DFT results

Task: estimate the r2SCAN meta-GGA result for Y6AsO12 in R-3, rhombohedral.
Answer: averaged Y self-IFC 188 N/m, averaged As self-IFC 404 N/m and averaged O self-IFC 170 N/m

Task: estimate the r2SCAN+U result for Na2Ni(SeO4)2·2H2O in P-1.
Answer: averaged Na self-IFC 42 N/m, averaged Ni self-IFC 204 N/m, averaged H self-IFC 254 N/m, averaged Se self-IFC 942 N/m and averaged O self-IFC 324 N/m

Task: estimate the r2SCAN meta-GGA result for ScSrAsH2 in Cmcm, orthorhombic.
Answer: averaged Sr self-IFC 85 N/m, averaged Sc self-IFC 140 N/m, averaged As self-IFC 114 N/m and averaged H self-IFC 50 N/m

Task: estimate the r2SCAN meta-GGA result for Cr4GeSe8 in F-43m, cubic.
Answer: averaged Cr self-IFC 162 N/m, averaged Ge self-IFC 157 N/m and averaged Se self-IFC 121 N/m

Q: What does r2SCAN+U give for LaCrSeO6 in P-31c?
A: The averaged La self-IFC is 151 N/m, the averaged Cr self-IFC is 409 N/m, the averaged Se self-IFC is 631 N/m and the averaged O self-IFC is 231 N/m.

Task: estimate the r2SCAN+rVV10 result for C8H16N2O8S2 in P-1.
Answer: averaged C self-IFC 825 N/m, averaged H self-IFC 220 N/m, averaged O self-IFC 449 N/m, averaged N self-IFC 981 N/m and averaged S self-IFC 285 N/m

Q: What does r2SCAN meta-GGA give for Al2Ca3N4 in C2/c, monoclinic?
A: The averaged Ca self-IFC is 129 N/m, the averaged Al self-IFC is 339 N/m and the averaged N self-IFC is 211 N/m.

Q: What does r2SCAN meta-GGA give for KAs4O6N3 in P6/mmm, hexagonal?
A: The averaged K self-IFC is 19 N/m, the averaged As self-IFC is 390 N/m, the averaged O self-IFC is 253 N/m and the averaged N self-IFC is 648 N/m.

Q: What does r2SCAN meta-GGA give for cementite-type Cr3C?
A: The averaged Cr self-IFC is 226 N/m and the averaged C self-IFC is 207 N/m.

Task: estimate the r2SCAN+rVV10 result for MgBa2As2 in Cmc21, orthorhombic.
Answer: averaged Ba self-IFC 69 N/m, averaged Mg self-IFC 70 N/m and averaged As self-IFC 80 N/m

Q: What does r2SCAN+rVV10 give for LiAlTe2 in I-42d?
A: The averaged Li self-IFC is 39 N/m, the averaged Al self-IFC is 140 N/m and the averaged Te self-IFC is 105 N/m.

Task: estimate the r2SCAN+rVV10 result for ZnRb2GeSe4 in I-42m, tetragonal.
Answer: averaged Rb self-IFC 41 N/m, averaged Zn self-IFC 85 N/m, averaged Ge self-IFC 212 N/m and averaged Se self-IFC 105 N/m